Y$_3$Cu$_5$ in Cmcm by r2SCAN meta-GGA => unscreened Drude plasma energy 3.19 eV, minimum principal-axis bare plasma energy ħω_p,min 2.30 eV, energy of the lowest plasmon mode 12.97 eV, localised surface plasmon Q factor (−ε$_1$/ε$_2$) for 633 nm light 1.1, α$_s$ (opaque sample) 33 %, visible light transmission (VLT) through a 10 nm film 40 %
V$_2$F$_7$ in C2/c by r2SCAN+U shifted to the HSE06 gap => lowest photon energy with direct absorption coefficient α$_{dir}$ ≥ 1 μm⁻¹ 3.04 eV, calculated absorption onset energy minus bandgap 0.02 eV, lowest photon energy with direct absorption coefficient α$_{dir}$ ≥ 10 μm⁻¹ 3.06 eV, α$_{dir}$(589 nm) 0.00 per μm, ideal solar cell efficiency for a 0.5 μm thick absorber with direct absorption only 2.1 %
Sc$_4$AuSiN in Cmcm by r2SCAN meta-GGA => N(E$_F$) 0.43 per eV per atom
Rb$_3$U$_2$Ge$_2$O$_{11}$ in P2$_1$/c by r2SCAN+U => Ge–O nearest-neighbor distance 1.74 Å, U–O nearest-neighbor distance 1.84 Å, Rb–O nearest-neighbor distance 2.77 Å